First-principles data

The 197Au Mössbauer spectrum of YNiAu (space group No. 12) was studied in DFT (r2SCAN), where its quadrupole splitting (Au) equals -1.05 mm/s, its field gradient Vzz (Au) equals -9.60 ×10²¹ V/m² and its field gradient's asymmetry (Au) equals 0.42.

The 193Ir Mössbauer spectrum of Ca2MnIr2 (space group No. 71) was studied in DFT (r2SCAN), where its quadrupole splitting (Ir) equals -3.77 mm/s and its field gradient Vzz (Ir) equals -21.8 ×10²¹ V/m².

The 197Au Mössbauer spectrum of Au2PdSn (space group No. 123) was studied in DFT (r2SCAN), where its quadrupole splitting (Au) equals -1.29 mm/s, its field gradient Vzz (Au) equals -12.2 ×10²¹ V/m² and its field gradient's asymmetry (Au) equals 0.01.

Within DFT (r2SCAN), the 193Ir Mössbauer spectrum of Ti4IrAl (space group C2/m) is found to have a quadrupole splitting (Ir) of 2.22 mm/s, a field gradient Vzz (Ir) of 12.8 ×10²¹ V/m² and a field gradient's asymmetry (Ir) of 0.90.